Calculated properties

[r²SCAN] Sc3O in R-3c: mean atomic volume = 17.8 Å³/atom
[r²SCAN+SOC] YTiVIr2 in F222: mean atomic volume = 18.5 Å³/atom
[PET-MAD-S 1.6 (machine-learned potential)] Ta2P in I4/mcm: mean atomic volume = 15.3 Å³/atom
[GGA-PBEsol] RuOsPO5 in C2/c: mean atomic volume = 11.4 Å³/atom